Computed values

compound	space group	case	theory	remark	result
Nb4W2Mo3	P-3m1	-	HSE06	doubtful	density of electronic states g(E) within roughly 0.2 eV on either side of the Fermi level 0.417 states/eV per atom
cubic TlHgF₃	Pm3̄m	-	SevenNet-l3i5 (machine-learned potential)	-	lowest Γ-point phonon frequency excluding acoustic modes (imaginary reported as negative) -85.43 1/cm
Fe2IrCo2NiGa2	P-4m2	-	PBEsol+DMFT	-	largest long-lived d-shell local moment in the paramagnetic state 2.487 Bohr magnetons; highest instantaneous on-site magnetic moment of the d electrons 2.719 Bohr magnetons
tetragonal Pd₂Co₃Pt₂Ni	I4̄m2	+1.5% equibiaxial strain in (100), other strain components zero	r2SCAN	doubtful	strain energy Es 6.694 meV/atom